Calculated properties

Mg2B [No. 12], sulfur atom occupying a boron lattice site, 1 in 18
functional: DFT-LDA
remark: doubtful: it includes the strain energy of another functional's geometry
substitution energy E_sub: 0.4 eV

Ba2Pd4As3Bi [No. 21], silver atom occupying a palladium lattice site (site 2 of 3), 1 in 12
functional: r²SCAN
substitution energy E_sub: 0.5 eV

WAl3 [No. 25], tantalum atom occupying a tungsten lattice site, 1 in 8
functional: SCAN+rVV10
remark: doubtful: it includes the strain energy of another functional's geometry
substitution energy E_sub: -0.4 eV

Ir2CuO6 [P42/mnm], F substituting for O (site 1 of 2), 1 in 24
functional: DFT-LDA
remark: doubtful: it includes the strain energy of another functional's geometry
substitution energy E_sub: -0.4 eV